Computed values

DFT (r2SCAN) gives an Ir_Co center (site 2 of 3) in Mn3Co4Pt (P-4m2, #115) (site fraction 1/16) (remark: doubtful) a maximum local spin moment of 3.964 Bohr magnetons.
SevenNet-0 (machine-learned potential) gives CoNi2Sn4 (C2/m, #12) an average volume per atom of 18.2 Å^3/atom.
DFT (r2SCAN) predicts that HfZr5MnZn5 (Imm2) has an average DOS within approximately ±0.4 eV of the Fermi level of 0.509 states/eV per atom and an alloy formation enthalpy from the Immm parent compounds Zr6MnZn5 and Hf6MnZn5 of -1.899 meV/atom.
hybrid DFT (HSE06) predicts that a (11-20)-oriented ordered Mg0.25Hg0.75Te surface (R3m, #160) (film 9.2 angstroms in thickness) (remark: doubtful: it includes the strain energy of another functional's geometry) has a surface formation energy of 0.18 J/m².
hybrid DFT (HSE06) gives a (010)-oriented Y4SnTe4 surface (C2/m, #12) (film 4.3 angstroms in thickness) a VBM depth below vacuum of 4.75 eV.
DFT (r2SCAN) gives Cd5CuZnSTe6 (P1, #1) (intermediate pair) (remark: doubtful) a pair association energy (negative favors association) of -0.128 eV.
optB88-vdW gives a (110)-oriented Ca5Pd4Ag surface (P4/mmm, #123) (film 9.9 angstroms in thickness) (remark: doubtful: it includes the strain energy of another functional's geometry) a surface formation energy of 0.85 J/m².
DFT (PBEsol) predicts that a (10-10)-oriented BaV2CoO8 surface (P-3, #147) (film 13.4 angstroms in thickness) has a surface formation energy of 0.60 J/m².
MACE-MPA-0 (machine-learned potential) gives a Sb_Te center (site 1 of 2) in Ag2Ga2STe3 (C2, #5) (site fraction 1/12) a substitutional energy of 0.82 eV.
BEEF-vdW gives Ti2SiN (R-3m, #166) an average DOS within approximately ±0.4 eV of the Fermi level of 0.734 states/eV per atom.
hybrid DFT (HSE06) gives a Si_P center (site 2 of 2) in Na2CaP2O7 (disodium calcium diphosphate) (P-1, #2) (site fraction 1/8) a computed max. energy gap near EF of 4.668 eV, a computed energy of the lowest unoccupied state relative to the highest occupied state of 2.054 eV, a total spin moment per cell of 1 Bohr magnetons and a maximum local spin moment of 0.471 Bohr magnetons.
HSEsol predicts that a Pd_Ge center in Hf2Ge (I4/mcm, #140) (12.5% Pd doping) has an average DOS within approximately ±0.4 eV of the Fermi level of 0.450 states/eV per atom.
PBEsol+DMFT predicts that 1T-chromium diselenide has a highest long-lived on-site d-electron moment in the paramagnetic (PM) phase of 2.695 Bohr magnetons and a max. instantaneous d moment of 3.068 Bohr magnetons.
DFT (PBEsol) predicts that TiVB2 (Pm, #6) (remark: doubtful: it relaxed to a cell whose proportions differ from the given one's by over 8%) has an average volume per atom of 9.6 Å^3/atom.
hybrid DFT (HSE06) predicts that a Se_i[0] center in Cd5ZnSe6 (P3m1, #156) (supercell of 36 atoms) has a computed max. energy gap near EF of 1.349 eV and a computed energy of the lowest unoccupied state relative to the highest occupied state of 1.349 eV.
DFT (PBEsol) predicts that the (10-11) surface of Co2Pd3 (R-3m) (4.6 Å film) has a workfunction of 5.07 eV.
DFT (PBEsol) gives a Pt_Rh[0] center in Y2RhPt5 (Pbam, #55) (supercell of 32 atoms) an average DOS within approximately ±0.4 eV of the Fermi level of 0.734 states/eV per atom.
MACE-MPA-0 (machine-learned potential) predicts that FeNiMn12Pd2 (Amm2, #38) has a Voigt–Reuss–Hill shear modulus of 66.58 GPa, a polycrystalline Young's modulus (Hill) of 168.4 GPa, a highest Γ-point phonon frequency of the simulation cell of 290.7 cm-1, an alloy formation enthalpy from the Pmm2 parent compounds FeMn6Pd and NiMn6Pd of -3.093 meV/atom, a ν_VRH of 0.265 and a longitudinal sound speed in the polycrystalline material of 4.922 km s⁻¹.
DFT (PBEsol) gives In2Ga2P3Sb (Pm, #6) a computed energy of the lowest unoccupied state relative to the highest occupied state of 0.000 eV.
DFT (PBEsol) predicts that a V_Ta[0] center (site 1 of 2) in LaAlTa2O8 (Cm, #8) (24-atom supercell, elemental reference states) (remark: doubtful) has an E_f of 14.67 eV.
hybrid DFT (HSE06) gives a Ge_In center in InTe (indium(II) telluride) (Fm-3m, #225) (site fraction 1/16) an average DOS within approximately ±0.4 eV of the Fermi level of 0.384 states/eV per atom.
SG4 predicts that an atomically thin sheet of BiSbSe3 (Pmn21, #31) (1-layer slab) (remark: doubtful) has a VBM depth below vacuum of 5.12 eV.
DFT (PBEsol) gives a Pt_Cu center in Sc3Cu3SiGe2 (P31m, #157) (site fraction 1/9) an average DOS within approximately ±0.4 eV of the Fermi level of 0.310 states/eV per atom.
hybrid DFT (HSE06) gives Mg15CdGe8O32 (R-3m) a unit-cell parameter a of 11.74 angstrom and a unit-cell parameter c of 14.32 angstrom.